Simulation summary

OH-terminated amorphous SiO2 (4.1 OH nm⁻²), reaction OH* + Si(OH)(OtBu)3 → C12H27O4Si* + H2O (Si(OH)(OtBu)3 = tris(tert-butoxy)(hydroxy)silane), 1.45 nm² cell, gas at 10 Pa / transition-state theory on optB88-vdW//r2SCAN+rVV10 (remark: r2SCAN+rVV10 missed its lab check on sticking probabilities; one patch of a glass that a learned potential made; the slab has a lower form; with estimated vibrations) / Arrhenius activation energy of the reaction from the adsorbed state (250 °C) 1.47 eV / log10 of the rate constant of the reaction from the adsorbed state in s⁻¹ (250 °C) -1.5 / log10 of the reverse rate constant in s⁻¹ (250 °C) -1.1 / log10 of the reaction probability per collision (250 °C) -4.2